BLYP predicts that a (110) slab of AgPb (thickness ≈ 13 Å, Hg substituted for the outermost Ag) has a work function φ of 3.84 eV.

DFT (PBE) gives the L10 MnNi(110) surface in P4/mmm, No. 123 (10.2 Å thick film) a work function φ of 4.57 eV.

DFT (PBEsol) predicts that the tetragonal AlAs$_{2}$Ga$_{2}$N(100) surface in I$\bar{4}$m2, No. 119 (7.5 Å thick film) has a work function φ of 4.76 eV.

DFT (PBEsol) predicts that the orthorhombic B$_{4}$V$_{3}$(100) surface in Immm, No. 71 (4.4 Å thick film) has a work function φ of 4.77 eV.

revPBE predicts that the monoclinic As$_{3}$PTa$_{2}$(010) surface in Cm, No. 8 (6.7 Å thick film) has a work function φ of 4.45 eV.

DFT-LDA predicts that the hexagonal Fe$_{3}$Ge$_{2}$(11$\bar{2}$0) surface in P$\bar{6}$m2, No. 187 (3.9 Å thick film) has a work function φ of 4.57 eV.

DFT-LDA gives the NiAs-type titanium arsenide(11$\bar{2}$0) surface in P6$_{3}$/mmc, No. 194 (9.0 Å thick film) a work function φ of 4.35 eV.

DFT (PBE) gives the rhombohedral Li$_{3}$SnZn(11$\bar{2}$0) surface in R3m, No. 160 (6.8 Å thick film) a work function φ of 3.86 eV.